DFT results

When Dy₂O₂CN₂ [P3̄m1] is calculated with DFT-r2SCAN, the formation energy from the elements is -2.43 eV per atom. When TiPb₃O₆ [Cmc2₁] is calculated with r²SCAN+rVV10, the formation energy from the elements is -1.76 eV per atom. We ran DFT-r2SCAN on InBiO₄ [P2/c] and found that its formation energy from the elements is -1.30 eV per atom. When Cr₂CaF₁₂ [P1̄] is calculated with r²SCAN+U+rVV10, the formation energy from the elements is -2.69 eV per atom. When VTa₂Ba₃O₉ [P3̄m1] is calculated with r²SCAN+U, the formation energy from the elements is -3.30 eV per atom. We ran DFT-r2SCAN on RuOF₃ [P2₁2₁2₁] and found that its formation energy from the elements is -1.71 eV per atom. When ordered Sr₀.₅Ca₀.₅AgP [P3̄m1] is calculated with DFT-r2SCAN, the formation energy from the elements is -0.87 eV per atom. We ran r²SCAN+rVV10 on AuTe₂Cl [Cmcm] and found that its formation energy from the elements is -0.35 eV per atom. When NbNiB2 [Pnma] is calculated with DFT-r2SCAN, the formation energy from the elements is -0.67 eV per atom. When hexagonal BaBr₂ is calculated with r²SCAN+rVV10, the formation energy from the elements is -2.56 eV per atom. Experimentally, BaBr2 (Pnma) has a formation enthalpy of -758 kJ/mol (298 K). When ScRbO₂ [R3̄m] is calculated with DFT-r2SCAN, the formation energy from the elements is -2.93 eV per atom. When Ag2CdGeTe4 [I-42m] is calculated with r²SCAN+rVV10, the formation energy from the elements is -0.17 eV per atom.